Task: estimate the ωB97M-V//ωB97X-D3(BJ) result for gaseous Zr(NHtBu)(OMe)3 (name: (tert-butylamido)trimethoxozirconium).
Answer: proportion of N 2p character in the vertically ionised molecular orbital 73 %, proportion of C 2p character in the vertically ionised molecular orbital 9 %, proportion of Zr 4d character in the vertically ionised molecular orbital 7 %, proportion of O 2p character in the vertically ionised molecular orbital 5 % and RMS radius of the orbital vacated by vertical ionization 1.6 Å

Q: What does r²SCAN give for P(Al) in wurtzite AlN (space group P6_3mc, No. 186) (overall spin moment 1 μB when the defect charge is -3, 0 μB when it is -4) (remark: one charge is never the lowest (negative U); an unsure charge correction; one charge would lose its carrier to a band; this method missed its lab check)?
A: The trap level Et − Ev (3−/4−) is 4.98 eV and the trap depth Ec − Et (3−/4−) is -0.07 eV.

Q: What does PBEsol ΔSCF on r2SCAN+rVV10 geometries give for a C atom (bonded to 3 H and C; one of 2 alike) of intact adsorbed iPrOH on clean RuAl(110) (θ = 1.00 nm⁻²) (remark: not checked against measurements)?
A: The core-level C 1s binding-energy shift (relative to C bonded to 3 H and C in gaseous iPrOH, a mean over 2 such atoms, after adding the adsorbate-free surface's work function) is -1.14 eV.

Q: What does r2SCAN with semicore states give for a Zn atom (bonded to 4 O at 1.98 to 2.07 Å) in In-Zn-O in the amorphous phase (In:Zn at. ratio 1:5) (defect-free, melt-quenched sample 5) (remark: such values missed their lab check; a learned potential made the glass)?
A: The C_Q (e²qQ/h) of ⁶⁷Zn is 20.9 MHz.

Q: What does r2SCAN+rVV10 give for substitutional Ta on the Co site at the coincidence-site-lattice interface between Si-terminated CoSi2(111) and bilayer graphene (ground-state site, one solute per 1.10 nm², 3:7 surface-cell ratio, relative rotation 10.9°, graphene under 0.1% and 0.1% strain) (remark: an idealized interface, with no sites tried inside the graphene; a lower, rearranged form isn't counted)?
A: The smallest Ta-Si spacing around the Ta solute is 2.46 Å, the smallest Ta-Co spacing around the Ta solute is 3.22 Å, the q_Bader of the Ta solute is 0.89 e and the volume of the Voronoi polyhedron around the Ta solute is 18.6 Å³.

Task: estimate the LDA result for polar orthorhombic (Pca21) Hf0.25Zr0.75O2 with Mg on 3.12% of the cation sites and compensating vacancies on 1.56% of the O sites (stress-free, one quasi-random Zr24Hf7MgO63 cell, lowest unconstrained path found for polarization reversal in 32 formula units) (remark: not checked against measurements; its saddle is one of uniform reversal).
Answer: activation barrier for ferroelectric switching 27.4 meV per formula unit

Q: What does HSE06 give for C(Al)-Cl(O) in corundum (Al2O3) (charge +1, spin 1/2, about C1 symmetry, nucleus: O with 1 C at 1.35 Å and 2 Al at 1.87 to 2.17 Å, 1.35 Å from the atom with the most spin)?
A: The ¹⁷O Fermi contact term is -24.1 MHz, the uniaxial hyperfine constant b of the oxygen-17 nucleus (A∥ = a + 2b) is -10.6 MHz, the ¹⁷O nuclear quadrupole coupling e²Qq/h is -8.82 MHz, the asymmetry parameter η is 0.60, the atomic spin population (Voronoi partitioning) is 0.053 electrons and the net s-electron spin within the atom's projector augmented-wave sphere is 0.002 electrons.

Q: What does RPBE ΔSCF on r2SCAN+rVV10 geometries give for a C atom (in C10H9Co2O4; bonded to O and Co; one of 2 alike) of reacted dicobalt hexacarbonyl tert-butylacetylene (split into C10H9Co2O4 (on Ir), 2 × CO (on Ir) and H (on Ir)) on pristine Ir(111) (θ = 0.63 nm⁻²) (remark: its lab check passed, but had no case like this; other products may be lower)?
A: The C 1s BE (vs. EF, one-point calibration to experiment) is 285.59 eV.

Q: What does r2SCAN+rVV10 give for an O atom (in ClMoO2; bonded to Mo; one of 2 alike) of the adsorbed product of the step Ge-H* + MoO2Cl2 → Ge-MoO2Cl* + HCl on hydrogen-passivated Ge(111) surface with one H per outermost Ge atom (θ = 0.80 nm⁻²) (remark: the product may have lower forms)?
A: The d_O-Mo is 1.69 Å and the height above the topmost non-hydrogen atom of the adsorbate-free surface is 2.9 Å.

Task: estimate the LAK on r2SCAN geometries result for a Ga atom (bonded to 4 O; 3.97 Å from the defect) at an O vacancy (charge 0; the missing O was bonded to 1 Ga and 2 Zn; nearest metals Ga at 1.4 Å, Zn at 1.5 Å, Zn at 1.8 Å, Ga at 3.3 Å and Ga at 3.4 Å) in Ga-Zn-O in the amorphous phase (Ga:Zn at. ratio 1:1) (remark: such values missed their lab check; a learned potential made the glass; the sign means little, as η is near 1).
Answer: nuclear quadrupole coupling constant C_Q of ⁷¹Ga 13.3 MHz

Task: estimate the r2SCAN on HSE06 geometries result for B(Si)-Hf(Si) in low quartz (SiO2) (charge 0, spin 1/2, about C1 symmetry, nucleus: O with 1 B at 1.49 Å and 1 Si at 1.65 Å, 2.09 Å from the atom with the most spin).
Answer: ¹⁷O nuclear quadrupole coupling e²Qq/h 7.90 MHz and atomic spin population (Voronoi partitioning) 0.408 electrons

Task: estimate the r²SCAN result for polar orthorhombic (Pca21) HfO2 with Ca on 6.25% of the cation sites and Nb on 12.5% of the cation sites (stress-free, one quasi-random Hf26Nb4Ca2O64 cell) (remark: not checked against measurements).
Answer: mean electronic dielectric constant 4.87

Q: What does LAK on r2SCAN geometries give for an O atom (bonded to 3 In at 2.03 to 2.12 Å) in amorphous In-Zn oxide (In:Zn = 5:1) (defect-free, quenched sample 5) (remark: such values missed their lab check; a learned potential made the glass)?
A: The ¹⁷O NMR quadrupolar coupling parameter C_Q is 4.67 MHz.

Q: What does PBE0-D3(BJ)/SMD//B3LYP-D4 give for H3O⁺-assisted cleavage of the Si–O bond by H3PO4 in water for the Si(OH)2F-OSi(OH)3 cluster model of SiO2 (associative reaction path, 1 M etchant as a preformed complex, 3 added explicit waters) (remark: this method missed its lab check)?
A: The log10 of the Eyring rate constant per bond (s⁻¹) at 25 °C and 1 M preassociated etchant is 2.4.

Q: What does LAK on r2SCAN geometries give for an O atom (bonded to 1 In and 2 Ga; 3.40 Å from the defect) at an O vacancy (charge 0; the missing O was bonded to 1 In and 2 Ga; nearest metals Ga at 1.6 Å, In at 1.7 Å, Ga at 2.8 Å, Ga at 3.2 Å and Ga at 3.6 Å) in amorphous In-Ga-Zn-O (In:Ga:Zn = 2:3:1) (remark: such values missed their lab check; a learned potential made the glass; includes a lasting rearrangement of the glass)?
A: The ¹⁷O NMR quadrupolar coupling parameter C_Q is 3.97 MHz.

Task: estimate the harmonic transition-state theory on RPBE//rev-vdW-DF2 result for the reaction Al(N(CH3)2)2(Cp)* → Al(N(CH3)2)2* + (Cp)* on Al/Cu-terminated θ-CuAl2(101) (remark: the surface itself rearranges; the saddle has no imaginary mode on a rigid slab).
Answer: log10 of the forward rate constant in s⁻¹ at 200 °C 10.6, log10 of the forward rate constant in s⁻¹ at 300 °C 11.1 and log10 of the forward rate constant in s⁻¹ at 400 °C 11.4